Calculated properties

When polar orthorhombic HfO2 with Ce substituting for 3.12% of the cations (zero external stress, one special quasi-random Hf31CeO64 cell, domain-wall-free switching with interchange of the spacer and polar layers) is calculated with HSE06 on r2SCAN+rVV10 geometries (remark: not checked against measurements; may be too low, as this method's own top may lie elsewhere; another path to the same state is lower), the energy barrier to polarisation reversal, ΔE_b is 44.3 meV per formula unit. We ran r2SCAN-D4//ωB97X-D3(BJ) on the gas-phase dissociative electron attachment e⁻ + SiMe2(OMe) → SiMe(OMe)⁻ + CH3 (remark: not checked against measurements) and found that its thermodynamic threshold (T = 0 K) is 1.99 eV. When wurtzite GaN with Sr on 8.33% of the cation sites and Ti on 8.33% of the cation sites (stress-free, one quasi-random Ga40Sr4Ti4N48 cell, uniform polarization reversal through the layered hexagonal structure) is calculated with HSE06 on r2SCAN+rVV10 geometries (remark: not checked against measurements), the energy barrier to polarisation reversal, ΔE_b is 401.4 meV per formula unit. When the loss of one H atom from adsorbed CH2CHCH2 to the Ni/Si-terminated NiSi(111) surface, leaving CH2CHCH* and H* is calculated with optB88-vdW//rev-vdW-DF2 (remark: not checked against measurements), the reaction energy with each species adsorbed separately is 0.37 eV. We ran scalar-relativistic CCSD(T) on an isolated pair of neutral Ar and Tl atoms (lowest electronic state found, head-on collision, by centre-of-mass energy) (remark: not checked against measurements; lacks spin-orbit coupling, which matters here) and found that its minimum internuclear distance at a collision energy of 1 eV is 2.457 angstrom, its minimum internuclear distance at a collision energy of 3 eV is 2.141 angstrom, its minimum internuclear distance at a collision energy of 10 eV is 1.785 angstrom, its minimum internuclear distance at a collision energy of 30 eV is 1.469 angstrom and its minimum internuclear distance at a collision energy of 100 eV is 1.140 angstrom. We ran ωB97M-V//ωB97X-D3(BJ) on the MoCl(CO)4⁺ + CO + 2e⁻ channel in electron ionization of gas-phase MoCl(CO)5 (remark: not checked against measurements; a ground state's spin is unsure) and found that its thermodynamic threshold (T = 0 K) is 9.00 eV. We ran PBE0-D3(BJ)/SMD//B3LYP-D4 on Ge–Ge bond rupture on H₂O attack in aqueous medium (germanium represented by the cluster GeF3–GeH3) (+3 explicit H2O, pure H2O, associative) (remark: this method missed its lab check; ωB97M-V's barriers for Ge and SiGe are far above those from measured etch rates) and found that its Gibbs free energy barrier at 25 °C (largest rise from the reactants or any preceding minimum) is 186.6 kJ mol⁻¹ and its log10 of the Eyring rate constant per bond (s⁻¹) in pure water at 25 °C is -19.9. We ran r2SCAN+rVV10 on tricarbonyl(trimethylenemethane)ruthenium adsorbed on a full inhibitor layer of acetic acid (bound by AcOH + NH2* → C2H3O2* + NH3; 4.3 per nm²), less one molecule per cell, on NH2/NH-terminated amorphous Si3N4 (4.3 NH2/nm², 4.3 NH/nm²) (simulation cell cross-section 1.16 nm²) (remark: not checked against measurements; one patch of a glass that a learned potential made; the slab has a lower form) and found that its E_ads of the molecule (negative = bound) is -0.70 eV. We ran ωB97M-V/SMD//B3LYP-D4 with no outer waters on the aqueous conversion of [Co(C2H4O7P2)(H2O)3]⁻ (octahedral, quintet, ligand bound by 1 alcohol O and 2 phosphoryl O, protonated at phosphoryl O) to [Co(C2H5O7P2)(OH)(H2O)3]⁻ (octahedral, singlet, ligand bound by 2 phosphoryl O, protonated at alcohol O and phosphoryl O) (balanced by liquid water; ligand, in any protonation state: 1-hydroxyethane-1,1-diphosphonate) (remark: not checked against measurements; a ligand is largely a radical, so the oxidation state is only formal) and found that its standard Gibbs energy difference (products − reactants) at 25 °C is 33.4 kJ mol⁻¹. When the gas-phase ion-pair formation e⁻ + GeMe(OH)2 → GeMe(OH)⁺ + OH⁻ + e⁻ is calculated with r2SCAN-D4//ωB97X-D3(BJ) (remark: not checked against measurements), the thermodynamic threshold (T = 0 K) is 9.53 eV. When the aqueous cleavage of the Hf-O bond of Hf(OH)3-OSi(OH)3 (a cluster model of a silicate of Hf) by water (3 further explicit waters, in pure water, hydrolysis) is calculated with ωB97M-V/C-PCM//B3LYP-D4 (remark: this method missed its lab check; includes the metal's uptake of water; the metal may hold too few waters; forms with a further bridge, which can be much lower, were left out), the free energy of the pre-reaction complex with respect to the isolated reactants at 25 °C is -66.7 kJ mol⁻¹, the Gibbs free energy of activation for Hf–O bond cleavage at 25 °C relative to the separated reactants is -1.5 kJ mol⁻¹ and the ΔG of the product complex vs. separated reactants (25 °C) is -39.9 kJ mol⁻¹. When a nitrogen substitutional on oxygen adjacent to an interstitial hydrogen atom (N_O–H_i) in bixbyite indium sesquioxide (charge state 0) is calculated with r2SCAN meta-GGA (remark: such values missed their lab check, which had only other elements), the initial-state In 3d core-level binding-energy shift relative to the perfect crystal, averaged over 2 atoms 2.2 Å from the defect center is -0.04 eV, the initial-state ΔBE(In 3d) vs. defect-free crystal (single atom at r = 2.3 Å from defect center) is -0.13 eV, the initial-state ΔBE(In 3d) vs. defect-free crystal (single atom at r = 3.0 Å from defect center) is 0.26 eV, the initial-state ΔBE(In 3d) vs. defect-free crystal (single atom at r = 3.3 Å from defect center) is -0.04 eV and the initial-state In 3d core-level binding-energy shift relative to the perfect crystal, averaged over 2 atoms 3.4 Å from the defect center is 0.01 eV. When the removal of one surface atom as SiF4(g) on restructured surface of fluorine-containing amorphous SiO2 following uptake of 1.4 HF per nm² (1.45 nm^2 surface supercell) is calculated with rev-vdW-DF2//r2SCAN+rVV10 (remark: not checked against measurements; a rebuilt layer, which a real surface needn't reach; an upper bound; one patch of a glass that a learned potential made), the ΔE_removal at the most favorable site found, with any ligands drawn from the surface is 1.99 eV. When the vapor-phase conversion of WCl5 and SiH(CH3)3 into WHCl4 and SiCl(CH3)3 by exchange of ligands is calculated with PW6B95-D3(BJ)//ωB97X-D3(BJ) (remark: not checked against measurements; strong spin-orbit coupling is left out), the ΔH of reaction at 298 K is -25.0 kJ mol⁻¹. When a trivalent silicon defect bonded to three oxygen atoms near the SiO2/Si(001) interface in model 3 (3.6 Å into the amorphous SiO2 from interface 2, total charge 0, reaction: Si• + NH3 → Si-NH2 + H) is calculated with HISS (remark: one path at one site in one model; the bonds that change differ from those named; the products have a lower arrangement; not checked against measurements), the reverse energy barrier is 0.57 eV. When held-flat layered hexagonal Al0.75Sc0.25N with O on the anion sublattice (6.25% of sites) and compensating vacancies on the cation sublattice (2.08% of sites) (0 GPa, Al35Sc12N45O3 quasirandom supercell, single configuration) is calculated with r2SCAN+rVV10, the effective coordination number of Al is 4.6, the average bond length l_av of Al is 1.961 angstrom, the effective coordination number of Sc is 4.9, the average bond length l_av of Sc is 2.097 angstrom, the effective coordination number of N is 4.5 and the average bond length l_av of N is 1.991 angstrom. When a germanium substitutional on silicon adjacent to a carbon vacancy (GeSi–VC) in 4H-silicon carbide (4H polytype, charge +1, spin 1/2, on the hexagonal site of Si and the quasi-cubic site of C, about Cs symmetry, nucleus: Si with 3 C at 1.84 to 1.89 Å, 3.27 Å from the atom with the most spin) is calculated with HSE06 hybrid DFT, the site spin magnetisation (Voronoi-cell integration) is 0.126 electrons, the s-orbital spin population in the atom's PAW sphere is 0.010 electrons, the atomic p spin population ρ_p (PAW sphere) is 0.037 electrons and the atomic d spin population ρ_d (PAW sphere) is 0.007 electrons. When an O vacancy near the interface of Al2O3 on Al0.25Ga0.75N(0001) (1.7 Å into the amorphous Al2O3 from interface 2, the N face, (000-1), of Al0.25Ga0.75N against Al2O3, at a site bonded to 3 Al) is calculated with HSE06 hybrid DFT (remark: one site in one model; a metastable level; the defect moves or rebonds away from this site; this method missed its lab check; includes rebonding), the vertical transition level relative to the valence band maximum of Al0.25Ga0.75N, q = +1 → 0 is 3.69 eV, the structural relaxation energy after vertical charging, q = +1 to q = 0 is 1.52 eV, the vertical transition level relative to the valence band maximum of Al0.25Ga0.75N, q = 0 → +1 is 0.46 eV, the structural relaxation energy after vertical charging, q = 0 to q = +1 is 1.72 eV and the mass-weighted structural difference between the equilibrium geometries in charge states +1 and 0 is 3.3 amu^½ Å. We ran PBE0-D3(BJ)/SMD//B3LYP-D4 on the aqueous reaction SiF(OSiH3)3 + H2O2 → SiF(OOH)(OSiH3)2 + SiH3(OH) (undissociated molecules at 1 mol/L in pure water, no explicit solvent) (remark: checked against only a few measurements) and found that its reaction free energy at 25 °C is 37.7 kJ mol⁻¹. We ran r2SCAN+rVV10 on a freestanding (10-10)-oriented α-Al2O3 (corundum structure, R-3c) film 12 cation layers thick (indexing cell 4.8 Å × 4.8 Å × 13.0 Å, H2O uptake of 3 per 62 Å² per side) (remark: not checked against measurements) and found that its mean surface M–(μ_2-OH) distance is 1.87 angstrom, its mean Bader charge q_B of surface OH species shared by 2 metal centres is -0.86 e, its mean surface M–(μ_3-OH) distance is 1.99 angstrom and its mean Bader charge q_B of surface OH species shared by 3 metal centres is -0.88 e. We ran LAK on r2SCAN geometries on a Zn atom (bonded to 4 O; 3.46 Å from the defect) at an O vacancy holding one H (charge +1; as H on metal; the missing O was bonded to 2 In and 2 Zn; nearest metals Zn at 1.9 Å, In at 2.1 Å, In at 2.3 Å, Zn at 2.9 Å and Zn at 3.5 Å) in amorphous In-Zn-O with In:Zn = 1:2 (remark: such values missed their lab check; a learned potential made the glass) and found that its ⁶⁷Zn C_Q is 28.9 MHz. We ran transition-state theory on optB88-vdW//r2SCAN+rVV10 on tris(dimethylamino)silane adsorbed on a full inhibitor layer of (dimethylamino)trimethylsilane (bound by SiMe3(NMe2) → SiC5H14N* + ½ H2; 2.0 per nm²) on W (110), bare (1.48 nm² supercell, gas pressure 10 Pa) (remark: not checked against measurements; with estimated vibrations) and found that its log10 of the equilibrium fractional coverage of the molecular (non-dissociated) precursor state at 250 °C, ignoring its reactions is -6.8. When a Ga atom (bonded to 5 O; 3.26 Å from the defect) at an O vacancy holding one H (charge -1; as H on metal; the missing O was bonded to 3 Ga; nearest metals Ga at 1.7 Å, Ga at 1.9 Å, Ga at 2.3 Å, Ga at 3.4 Å and Ga at 3.6 Å) in amorphous Ga2O3 is calculated with HSE06 on r2SCAN geometries (remark: such values missed their lab check; a learned potential made the glass; metals trap two of the electrons, and in HSE06 such forms are almost never as stable as charge +1), the nuclear quadrupole coupling constant C_Q of ⁷¹Ga is -21.9 MHz. When a 3-atom Cu cluster on the bare, p(2×2)-reconstructed Si(100) surface with buckled dimers (before reaction with the surface) is calculated with r2SCAN+rVV10 (remark: this method missed its lab check; may include a change of the surface itself; an atom lies within the surface), the energy of the heaped or upright form less the flat-lying form is 0.38 eV.